DFT results

Si(110), with one H on each top Si atom, etch step (*Si)SiCl3 → *SiCl + SiCl2(g) (SiCl2 leaving; once the site has reacted with 2 HCl), 1.25 nm² cell / HSE06-D3(BJ)//r2SCAN+rVV10 with a ωB97M-V cluster correction (remark: r2SCAN+rVV10 missed its lab check on barriers; a higher saddle may lie on the way; a lower path may exist; other bonds change too) / Ea: 0.62 eV
GaAlAs2:Cd (P-4m2, [Cd] = 6.8×10²⁰ cm⁻³, 6.25% of Al sites), ordered alloy, periodically repeated neutral dopants, lattice constants fixed at the undoped r2SCAN values, no SOC / r2SCAN (remark: not checked against measurements) / doped-to-undoped band velocity ratio at the Fermi surface, corrected for supercell band folding: 0.95 / fraction of spectral weight remaining in the unfolded band at the Fermi surface (FS): 82 % / cadmium admixture in the band at the Fermi energy: 4.5 % / fraction of the band on the replaced host atom prior to doping, at the Fermi surface: 0.5 %
gallium mononitride (GaN), Au_Ga, 1×10²⁰ cm⁻³ of defects in the -2 charge state, neglecting phonon-carrier scattering / r2SCAN + T-matrix and Boltzmann transport (remark: this method missed its lab check on dopants that give free carriers; the defect's scattering is probably a little low) / average inverse relaxation time for phonon-defect scattering at 1 THz (force-constant change ΔK only): 0.17 ns⁻¹ / average inverse relaxation time for phonon-defect scattering at 1.5 THz (force-constant change ΔK only): 1.1 ns⁻¹ / average inverse relaxation time for phonon-defect scattering at 2 THz (force-constant change ΔK only): 30 ns⁻¹ / average inverse relaxation time for phonon-defect scattering at 3 THz (force-constant change ΔK only): 98 ns⁻¹ / average inverse relaxation time for phonon-defect scattering at 4 THz (force-constant change ΔK only): 93 ns⁻¹ / average inverse relaxation time for phonon-defect scattering at 6 THz (force-constant change ΔK only): 85 ns⁻¹
polar orthorhombic (Pca21) Hf0.5Zr0.5O2 with Ge on 3.12% of the cation sites and Ce on 3.12% of the cation sites, stress-free, one quasi-random Hf15Zr15GeCeO64 cell, lowest unconstrained path found for polarization reversal in 32 formula units / LDA (remark: not checked against measurements) / transition-state energy for polarization switching, relative to the initial polar state: 27.9 meV per formula unit
elementary step *SiH2I2 → *SiHI2 + *H on the Si/Ti-terminated (131) facet of TiSi2 (C54 structure, a < b < c) / RPBE//rev-vdW-DF2 (remark: an adsorbate has partly split; it probably has a faster way to split) / transition-state energy relative to the adsorbed reactant: 0.37 eV
In vacancy near the interface of HfO2 on In-terminated InAs(001), (2 As, 3 O)-coordinated site in InAs, d = 0.2 Å from interface 2, lower cation-terminated (001) face in contact with HfO2 / HSE06 (remark: one site in one model; the defect moves or rebonds away from this site) / net spin magnetic moment in charge state -2: 1 μ_B / shortest O–O internuclear distance across the vacancy with defect charge q = -2: 2.54 Å / largest atomic Hirshfeld spin population, on As, charge state -2: 0.20 μ_B
α-cristobalite SiO2(101) with 4.9 single silanols per nm², reaction Sn-O-H* + TiCl4 → Sn-O-TiCl3* + HCl (next cycle's ligand exchange; following O-H* + SnCl4 → O-SnCl3* + HCl and then O-SnCl3* + H2O → O-SnCl2(OH)* + HCl and then O-SnCl2(OH)* + H2O → O-SnCl(OH)2* + HCl and then O-SnCl(OH)2* + H2O → O-Sn(OH)3* + HCl; the grafted Sn is bonded to one O and one OH of the surface), 1.63 nm² cell / transition-state theory on rev-vdW-DF2//r2SCAN+rVV10 (remark: r2SCAN+rVV10 missed its lab check on barriers; a lower path may exist; the products lie above the transition state; the starting surface has a lower form) / common logarithm of the reaction rate in s⁻¹ per open site under 1 Torr of reactant gas at 300 °C: 3.9 / common logarithm of the reaction rate in s⁻¹ per open site under 1 Torr of reactant gas at 400 °C: 3.4 / decadic logarithm of the unimolecular rate constant (s⁻¹) for reaction of the adsorbed complex at 100 °C: 6.0 / decadic logarithm of the unimolecular rate constant (s⁻¹) for reaction of the adsorbed complex at 200 °C: 7.5 / decadic logarithm of the unimolecular rate constant (s⁻¹) for reaction of the adsorbed complex at 300 °C: 8.4 / decadic logarithm of the unimolecular rate constant (s⁻¹) for reaction of the adsorbed complex at 400 °C: 9.1
magnesium monoxide (MgO), Os_Mg, charge -1, spin 1/2, about D4h symmetry, nucleus: Mg with 6 O at 2.07 to 2.16 Å, 2.94 Å from the atom with the most spin, mean of 8 alike / DD-PBE0 on HSE06 geometries (remark: the isotropic part lacks core polarization) / ²⁵Mg Fermi contact term a_iso: -0.26 MHz / anisotropic ²⁵Mg hyperfine coupling constant b (A∥ = a + 2b): -0.17 MHz
Sc-Al compound ScAl (Pm-3m, no. 221), vacancy-assisted Cr migration, at a Sc lattice site with a paired Sc vacancy, rich limits bounded by the pure elements or by spontaneously forming vacancies, no competing compounds included / RPBE on r2SCAN geometries (remark: the same calculation in r2SCAN missed its lab check; the whole cell distorts, so it may depend on the cell's size; an upper bound; diffusion in real samples may be far faster) / Q with thermal equilibrium vacancies (Sc-rich limit): 2.35 eV / Q with thermal equilibrium vacancies (Al-rich limit): 1.49 eV
aqueous [Cu(C6H15NO3)(H2O)]²⁺ + e⁻ = [Cu(C6H15NO3)(H2O)]⁺, ligand, in any protonation state: triethanolamine / ωB97M-V/SMD//B3LYP-D4 with 12 explicit outer waters (remark: the method's mean absolute error on like measurements is 0.19 V) / standard reduction potential vs. SHE: 0.04 V
F⁻-induced Ge-H bond rupture in the GeH(SiH3)2-H cluster of SiGe, with NH4⁺, in water, adduct-free direct pathway, 1 M etchant as a preformed complex, 3 added explicit waters / ωB97M-V/SMD//B3LYP-D4 (remark: this method missed its lab check; the change with temperature is unreliable; ωB97M-V's barriers for Ge and SiGe are far above those from measured etch rates) / overall free-energy barrier ΔG‡ (80 °C, largest climb from the reactants or any earlier minimum): 155.7 kJ mol⁻¹ / log10(k_Eyring/s⁻¹) per bond at 80 °C with 1 mol/L pre-associated etchant: -10.2
diffusion of the pair of substitutional Cu and a vacancy on Si sites along the (114)[1-10] symmetric tilt grain boundary in C11b MoSi2 / PBEsol (remark: not checked against measurements) / barrier height for diffusive migration along [1-10]: 1.66 eV / barrier height for diffusive migration along [22-1]: 3.87 eV / lowest activation energy for migration along the boundary minus that in the bulk: 1.15 eV / migration barrier in the easiest direction minus the bulk's, plus the segregation energy: -2.63 eV
gas-phase reaction WH(O)Cl3 + H2 → WH2(O)Cl2 + HCl / transition-state theory with Eckart tunneling on PBE0-D3(BJ)//ωB97X-D3(BJ) (ωB97X-V for some structures) (remark: the same calculation in ωB97M-V missed its lab check on rates) / log10 of the high-pressure-limit rate constant (cm³ molecule⁻¹ s⁻¹) at 100 °C: -26.9 / log10 of the high-pressure-limit rate constant (cm³ molecule⁻¹ s⁻¹) at 200 °C: -23.8 / log10 of the high-pressure-limit rate constant (cm³ molecule⁻¹ s⁻¹) at 300 °C: -21.7 / log10 of the high-pressure-limit rate constant (cm³ molecule⁻¹ s⁻¹) at 400 °C: -20.3
Si2H6* → 2 SiH3* on Si-terminated TaSi2(10-12) with 6.5 nm⁻² of preadsorbed I, slab cell with a surface area of 1.53 nm² / RPBE//rev-vdW-DF2 (remark: not checked against measurements; the surface itself rearranges; an adsorbed state may be short-lived; the layer rearranges into a higher form than its reference, and a lower one may exist; the search may have missed a lower arrangement of the layer) / surface reaction energy ΔE, each adsorbate in its own cell: 2.30 eV
adsorbed SiH3 on CoSi(100) (mixed Co/Si termination, PF3 precoverage 4.3 nm⁻²), slab cell with a surface area of 1.17 nm² / r2SCAN+rVV10//rev-vdW-DF2 (remark: the same calculation in rev-vdW-DF2 missed its lab check on clean surfaces; the slab's lower magnetic state isn't used) / ΔEf [SiH4(g)/H2(g) reference]: -1.17 eV / adsorption energy difference from the bare surface (positive if weaker): 0.28 eV
aluminium nitride (AlN), (Li_Al–S_N) defect complex, charge +1, spin 1, about Cs symmetry, nucleus: N with 4 Al at 1.88 to 1.90 Å, 2.91 Å from the atom with the most spin, mean of 2 alike / HSE06 / atomic p spin population ρp (PAW sphere): 0.031 electrons